HSE06 gives lithium incorporated on the gallium sublattice next to magnesium incorporated on the gallium sublattice in alpha-GaN (energetically preferred configuration in each charge state) (remark: the pair may not be bound; not checked against measurements) a relaxation volume (charge -2, Fermi level at the valence band top) of 5.6 Å³, a relaxation volume (charge -2, Fermi level at the conduction band bottom) of -6.6 Å³, a slope of the formation energy with tensile biaxial strain in the (001) plane (charge -2, Fermi level at the valence band top) of -121 meV/%, a slope of the formation energy with tensile strain under uniaxial stress along [100] (charge -2, Fermi level at the valence band top, minimum over orientations) of -42 meV/% and a slope of the formation energy with tensile strain under uniaxial stress along [100] (charge -2, Fermi level at the valence band top, maximum over orientations) of -39 meV/%.
HSE06 ΔSCF gives an Al atom (bonded to 3 N at 1.87 to 1.88 Å and 1 S at 2.25 Å; bonded to the added S; 1.7 Å into the Al0.25Ga0.75N from the interface at the N face (000-1) of Al0.25Ga0.75N) at an N dangling bond (backed by three Al) with S in place of the N (charge 0; 0.7 Å into the Al0.25Ga0.75N from the interface at the N face (000-1) of Al0.25Ga0.75N) in a stack of Al2O3 layer on the (0001) surface of Al0.25Ga0.75N (remark: atoms' shifts narrowly missed their lab check; one small model of the interface; the glass has partly ordered; the frozen core made Al's shifts 12% off in test molecules) a core-level Al 2p binding-energy shift (relative to the mean line inside the Al0.25Ga0.75N without the defect) of 0.10 eV.